Simulation summary

Task: estimate the r2SCAN+U result for Ca₂CrO₄ [Pna2₁].
Answer: ΔG_OH* -0.25 eV, overpotential for water oxidation to O₂ 0.95 V, Gibbs free energy change for converting adsorbed OH to adsorbed O 1.51 eV and absolute deviation of ΔG_O − ΔG_OH from 1.6 eV 0.09 eV

Task: estimate the r2SCAN result for the (101) surface of KTP-type KSnO(AsO₄) (remark: may be polar).
Answer: surface energy 1.04 J m-2

Q: What does r2SCAN give for Gd₂Si₄CN₆ [P2₁/c]?
A: The ρ_calc is 5.64 g/cm³, the energy above the convex hull of competing phases is -26 meV per atom and the cohesive energy (E_coh) is 6.22 eV per atom.

Task: estimate the r2SCAN result for SrCaS2 [P4/mmm].
Answer: average volume per atom 25.5 Å³/atom

Task: estimate the r2SCAN result for Fe4Co [C2/m].
Answer: calculated E_gap 0.00 eV

Q: What does the study of doping limits (r2SCAN+rVV10, against HSE06's band edges) give for chalcopyrite copper gallium diselenide?
A: The n-type doping limit below the conduction band minimum is 0.55 eV and the EF − EV at the p-type doping limit is -0.35 eV.

Task: estimate the G0W0 from r2SCAN result for La₂ZnO₄ [Pnma].
Answer: calculated smallest vertical QP gap minus fundamental QP gap (G₀W₀ without e–h interaction) 0.06 eV

Q: What does r2SCAN give for Y2GaSi [P21/m]?
A: The bulk modulus K is 82 GPa.

Task: estimate the r2SCAN+rVV10 result for the (041) surface of ScCuIn₂ [Cmcm].
Answer: surface energy 1.14 J m-2

Q: What does HSE06 give for NbIn₃₁Sn₁₆S₁₆ [P2]?
A: The calculated E_gap is 0.00 eV.

Q: What does r2SCANh give for CuInSiS₄ [I-4]?
A: The average volume per atom is 21.8 Å³/atom.

Task: estimate the PBEsol against the same mixture relaxed again result for TiNb12Sn3 [Pmmm] (compare: mixture).
Answer: PBEsol energy relative to the mixture of competing phases 1 meV per atom